Q: What does hybrid DFT (HSE06) give for a Se atom occupying a N lattice site (site 1 of 7) in ZrTi5NbN7 (Cm) (1 in 21)?
A: The density of electronic states g(E) within roughly 0.4 eV on either side of the Fermi level is 0.304 states/eV per atom.

Task: estimate the rVV10 result for a 2D slab of Ge3As2P (C2/m) (2 layers).
Answer: me* 0.19 mₑ

Task: estimate the r²SCAN+rVV10 result for LaCrP2O8 (P-3).
Answer: largest local spin magnetic moment μ_spin 2.546 Bohr magnetons

Q: What does r²SCAN+rVV10 give for In2AuCoSb2(11-20) (R-3m) (6.7 Å film)?
A: The E_surf is 0.88 J/m².

Q: What does DFT (r2SCAN) give for IrPdSi2(010) (Pmc2_1) (18.2 Å film)?
A: The E_surf is 1.96 J/m².

Q: What does rVV10 give for Pd2AuCu2 (Cmcm)?
A: The density of electronic states g(E) within roughly 0.4 eV on either side of the Fermi level is 0.592 states/eV per atom.

Q: What does PBEsol+DMFT give for the (001) surface of Mn3Si (Pmmn) (8.5 Å film)?
A: The calculated VBM–CBM gap is 0.00 eV.
As measured, bulk Mn3Si (Fm-3m) has a band gap of 0 eV (metallic, no gap).

Task: estimate the hybrid DFT (HSE06) result for the (110) surface of Sc5Pd4Au (P4/mmm) (9.2 Å film).
Answer: density of electronic states g(E) within roughly 0.2 eV on either side of the Fermi level 0.523 states/eV per atom